Simulation summary

According to PBEsol, Reuss's bound at 300 K, Na5Sr6Mg7 (space group No. 164) has a PBEsol Reuss bulk modulus KR at 300 K of 15.8 GPa.
According to PBEsol, Reuss's bound at 300 K, MnCoB2 (space group No. 31) has a PBEsol Reuss bulk modulus KR at 300 K of 292.0 GPa.